Hf6NiSe2(10-10) slab [P-62m, hexagonal], 6.3 Å film by PBEsol -> work function 3.84 eV
LaNiSiN(100) slab [P4/nmm, tetragonal], 9.5 Å film by r²SCAN -> work function 3.00 eV
VIr3 [Pm-3m], (311) surface, 6.9 Å film by PBEsol -> work function 4.86 eV
Y4ZnAl3(110) slab [P4/mmm, tetragonal], 12.4 Å film by TM -> work function 3.56 eV
Si4C3Ge(010) slab [Pmn2_1, orthorhombic], 11.5 Å film by r²SCAN -> work function 4.55 eV
Ca2Y2Au3 [R-3m], (10-11) surface, 8.5 Å film by SCAN+rVV10 -> work function 2.98 eV
Pd3Au4 [Immm], (010) surface, 7.9 Å film by HSE06 -> work function 5.13 eV
TaWMo(100) slab [I4mm, tetragonal], 12.7 Å film by PBEsol -> work function 4.28 eV
Sc2Zn2Sn, (100) film, about 10 Å thick (on the ordered crystal's own axes) by HSE06 -> work function 3.44 eV
Sc6RuGa2(10-10) slab [P-62m, hexagonal], 13.2 Å film by PBEsol -> work function 3.37 eV
Mn2Fe(001) slab [C2/c, monoclinic], 7.8 Å film by vdW-DF-cx -> work function 4.86 eV
SrY4In5(101) slab [P4/mmm, tetragonal], 11.1 Å film by mBEEF -> work function 3.40 eV
Ta3W2Mo(010) slab [Cmmm, orthorhombic], 13.6 Å film by PBEsol -> work function 4.76 eV
Hf2Zr2S5Te3 [Pm, monoclinic], ultrathin sheet, 3 layers by r2SCAN+D3(BJ) (remark: doubtful) -> work function 5.10 eV
CaLaPd4Ga2(11-20) slab [P-6m2, hexagonal], 8.7 Å film by WC -> work function 3.34 eV
CaPd2InGa, (100)-oriented film, about 9 Å thick (on the ordered crystal's own axes) by HSE06 -> work function 3.79 eV